We ran r2SCAN on Ir<sub>2</sub>Si (space group P-62m, no. 189) (remark: without LO-TO splitting) and found that its highest optical phonon frequency at Γ is 449 1/cm.

When CdPbSSe (space group P-6m2) (on the lattice of MgPbSSe) is calculated with r²SCAN+rVV10 (remark: without LO-TO splitting), the highest optical phonon frequency at Γ is 260 1/cm.

We ran HSE06 on PbTiF<sub>6</sub> (space group Fm-3m, no. 225) (using the CaTiF<sub>6</sub> cell parameters) (remark: without LO-TO splitting) and found that its highest optical phonon frequency at Γ is 741 1/cm.

We ran PBEsol on In6NP4As (space group R3) (+2% biaxial strain in the (0001) plane, other dimensions held) (remark: without LO-TO splitting) and found that its highest optical phonon frequency at Γ is 425 1/cm.